First-principles data

Task: estimate the r2SCAN+rVV10 result for amorphous Al84Zr16 oxide (remark: a learned potential made the glass; this method failed its lab check; its conductivities tend to be low).
Answer: vibrational thermal conductivity at 600 K in the Allen–Feldman model 1.66 W m-1 K-1

Q: What does r2SCAN+rVV10 give for amorphous 49.1HfO<sub>2</sub>·13.2Al<sub>2</sub>O<sub>3</sub>·12.6La<sub>2</sub>O<sub>3</sub>·25.2TiO<sub>2</sub> (remark: a learned potential made the glass; this method failed its lab check; its conductivities tend to be low)?
A: The vibrational thermal conductivity at 600 K in the Allen–Feldman model is 0.980 W m-1 K-1.

Task: estimate the r2SCAN+rVV10 result for amorphous Ta50Ti42Nb8 oxide (remark: a learned potential made the glass; this method failed its lab check; its conductivities tend to be low).
Answer: vibrational thermal conductivity at 600 K in the Allen–Feldman model 0.944 W m-1 K-1

Q: What does r2SCAN+rVV10 give for amorphous Si<sub>0.59</sub>Sr<sub>0.24</sub>La<sub>0.17</sub>O<sub>0.945</sub>N<sub>0.487</sub> (remark: a learned potential made the glass; this method failed its lab check; its conductivities tend to be low)?
A: The vibrational thermal conductivity at 600 K in the Allen–Feldman model is 0.754 W m-1 K-1.

Task: estimate the r2SCAN+rVV10 result for amorphous Sb36Ge28Se36 (remark: a learned potential made the glass; this method failed its lab check; its conductivities tend to be low).
Answer: vibrational thermal conductivity at 100 K in the Allen–Feldman model 0.150 W m-1 K-1, vibrational thermal conductivity at 150 K in the Allen–Feldman model 0.157 W m-1 K-1, vibrational thermal conductivity at 200 K in the Allen–Feldman model 0.160 W m-1 K-1, vibrational thermal conductivity at 250 K in the Allen–Feldman model 0.162 W m-1 K-1, vibrational thermal conductivity at 400 K in the Allen–Feldman model 0.164 W m-1 K-1 and vibrational thermal conductivity at 500 K in the Allen–Feldman model 0.164 W m-1 K-1

Task: estimate the r2SCAN+rVV10 result for amorphous Hf<sub>0.56</sub>La<sub>0.27</sub>Si<sub>0.17</sub>O<sub>1.052</sub>N<sub>0.542</sub> (remark: a learned potential made the glass; this method failed its lab check; its conductivities tend to be low).
Answer: vibrational thermal conductivity at 600 K in the Allen–Feldman model 0.822 W m-1 K-1

Q: What does r2SCAN+rVV10 give for amorphous Ge<sub>30</sub>As<sub>40</sub>Se<sub>30</sub> (remark: a learned potential made the glass; this method failed its lab check; its conductivities tend to be low)?
A: The vibrational thermal conductivity at 600 K in the Allen–Feldman model is 0.188 W m-1 K-1.

Task: estimate the r2SCAN+rVV10 result for amorphous Ge<sub>15</sub>Sb<sub>20</sub>Se<sub>65</sub> (remark: a learned potential made the glass; this method failed its lab check; its conductivities tend to be low).
Answer: vibrational thermal conductivity at 600 K in the Allen–Feldman model 0.148 W m-1 K-1